DFT results

Task: estimate the r²SCAN result for Si substituting for Ga in calcite-type GaBO3 [R-3c] (1 in 8).
Answer: unit-cell edge length a 4.567 Å, c 14.30 Å, mean dopant-site bond length (CN = 6) 1.826 Å and relative change in volume per atom 0.495 %

Q: What does GGA-PBEsol give for MnSe2 [Pa-3] (remark: not the ground state)?
A: The unit-cell edge length a is 5.795 Å.

Task: estimate the LDA result for Lu substituting for Ca in CsCaH3 [R-3m] (under -1% of biaxial strain in the (111) plane (on the ordered crystal's own axes), 1 in 7).
Answer: unit-cell edge length a 6.256 Å, c 7.713 Å, mean dopant-site bond length (CN = 6) 2.106 Å and relative change in volume per atom -0.871 %

Task: estimate the GGA-PBEsol result for Cd$_{5}$S$_{4}$Se [R3m].
Answer: unit-cell edge length a 4.159 Å, c 50.99 Å, ρ 5.017 g/cm3, mean NN distance 2.535 Å and minimum interatomic distance 2.519 Å

Task: estimate the PBE+D3(BJ) result for BiSbTe$_{3}$ [R3m].
Answer: unit-cell edge length a 4.330 Å and c 30.04 Å

Q: What does GGA-PBEsol give for AlGa$_{5}$Sb$_{6}$ [C222]?
A: The unit-cell edge length a is 6.124 Å, the b is 18.35 Å and the c is 6.124 Å.

Task: estimate the GGA-PBEsol result for SnPbSe$_{2}$ [R$\bar{3}$m].
Answer: unit-cell edge length a 4.259 Å and c 20.89 Å

Task: estimate the GGA-PBE result for a $\mathrm{Sn_{In}}$ center in hafnium indium carbide MAX phase (ε$_{biaxial}$ = +1.5%, strain plane (0001) in the ordered-cell basis, Sn doping level 12.5%).
Answer: unit-cell edge length a 3.374 Å, c 14.73 Å, mean dopant-site bond length (CN = 12) 3.259 Å and relative change in volume per atom -0.263 %

Q: What does r²SCAN give for a $\mathrm{Fe_{Co}}$ center in NiCo$_{2}$Si$_{6}$ [P$\bar{3}$m1] (x_Fe = 25%)?
A: The unit-cell edge length a is 3.762 Å, the c is 9.271 Å, the mean dopant-site bond length (CN = 8) is 2.301 Å and the relative change in volume per atom is 0.314 %.

Task: estimate the GGA-PBEsol result for Ni$_{2}$PrB$_{2}$C [I4/mmm].
Answer: unit-cell edge length a 3.591 Å, c 10.07 Å, ρ 7.467 g/cm3, mean NN distance 1.860 Å and minimum interatomic distance 1.496 Å
When it is measured, a = 3.696 Å (298 K).

Task: estimate the GGA-PBEsol result for LaNi$_{2}$B$_{2}$C (lanthanum nickel borocarbide) [I4/mmm].
Answer: unit-cell edge length a 3.750 Å and c 9.708 Å
In experiments on it, a = 3.793 Å (298 K).

Task: estimate the GGA-PBE result for Ti3WCN [C2].
Answer: unit-cell edge length a 5.958 Å, b 8.707 Å, c 4.144 Å, ρ 7.594 g/cm3, mean NN distance 2.052 Å and average distance from W to its 3 nearest neighbors 2.067 Å